Computed values

Al(dmap)(CH3)2 adsorbed on Al-terminated NiAl(100) (dmap: 1-dimethylamino-2-propoxide) was studied in rev-vdW-DF2 (remark: some starts fell apart, so it may be short-lived), where its Al–O bond distance in the adsorbate equals 1.92 Å, its C–O bond distance in the adsorbate equals 1.45 Å and its maximum C–N bond distance in the adsorbate equals 1.51 Å.